DFT results

[PBEsol] K2NaGaAs2 (C2/c), substitutional Hg on the Ga site, 1/4 substitution: substitution energy = 1.26 eV
[PBEsol] Cd2HgZnTe4 (P3m1), As substituting for Te (next to 3 Hg and 1 Zn), 1 in 16: substitution energy = 0.86 eV
[PBEsol] AlBSb2 (P-4m2), substitutional Si on the B site, 1/8 substitution: substitution energy = -0.41 eV
[MACE-MPA-0 (machine-learned potential)] ordered Ba0.5Ca0.5Sb2 (Pm), substitutional Bi on the Sb site (site 4 of 4), 1/16 substitution: substitution energy = 0.08 eV
[PW91] LuIn2GaO6 (R3), substitutional Cl on the O site (site 1 of 2), 1/24 substitution (remark: doubtful: it includes the strain energy of another functional's geometry): substitution energy = 3.01 eV
[PBE] Al2O3 (R-3), substitutional N on the O site, 1/24 substitution: substitution energy = 5.47 eV
[MACE-MPA-0 (machine-learned potential)] V3Co2NiSi3 (P3m1), Pd substituting for Ni, 1 in 4: substitution energy = 0.36 eV
[optB88-vdW] Li2HfMoO6 (R3), substitutional W on the Mo site, 1/4 substitution (remark: doubtful: it includes the strain energy of another functional's geometry): substitution energy = -1.20 eV
[PBEsol] YTaW4 (F-43m), Mo substituting for Ta, 1 in 4: substitution energy = 0.89 eV
[r2SCAN+D4] ordered SbTe0.5Se0.5 (P3m1), substitutional S on the Se site (site 1 of 3), 1/12 substitution: substitution energy = 0.03 eV
[PBEsol] Pt2CuAl2 (P3m1), substitutional Ru on the Pt site (next to 5 Al, 3 Cu and 3 Pt), 1/12 substitution (remark: doubtful): substitution energy = 1.52 eV
[PBEsol] Ta3Pb (Pm-3n), Zr substituting for Ta, 1 in 24: substitution energy = -0.28 eV